First-principles data

γ-nitrate of potash, Na_K center, 1 of 7 replaced | GGA-PBEsol | theoretical largest eigenvalue gap in the neighborhood of the Fermi level 2.923 eV | theoretical E_gap (HOMO-LUMO) 2.923 eV